formula; space group; system; functional; result
monoclinic Cd6S2Se3Te; Pm; -0.8% uniaxial strain along [001]; DFT-r2SCAN; "directionally averaged hole effective mass (harmonic mean) 0.304 m_0; energy difference ΔE with respect to the unstrained lattice 0.425 meV per atom; stress along the uniaxial loading direction (positive for tension) -0.467 GPa"
tetragonal HgI; I4/mmm; -; BEEF-vdW; effective mass of electrons 0.23 m_0
orthorhombic ZnGa2Po4; Ama2; -; DFT-PBEsol; average volume per atom 32.4 Å³/atom
orthorhombic AgHgSI; Pmma; +1.6% biaxial strain in the (001) plane; DFT-HSE06; "theoretical lowest direct bandgap 2.410 eV; directionally averaged hole effective mass (harmonic mean) 1.325 m_0"